| Crystal | System | Method | Remark | Electric quadrupole coupling constant C_Q of the O-17 nucleus [MHz] |
|---|---|---|---|---|
| a-InGaZnO₄ model prepared by cooling at 3 K/ps | O atom (bonded to 2 In and 1 Ga; to 2 In, 1 Ga and 1 Zn without the defect; 3.00 Å from the defect) at interstitial H (charge -1; as a hydroxyl; nearest metals Ga at 2.6 Å, Ga at 2.6 Å, Zn at 3.1 Å, Zn at 3.1 Å and Zn at 3.2 Å) | HSE06 on r2SCAN geometries | such values missed their lab check; a learned potential made the glass; metals trap two of the electrons, and in HSE06 such forms are almost never as stable as charge +1; includes a lasting rearrangement of the glass | 5.65 |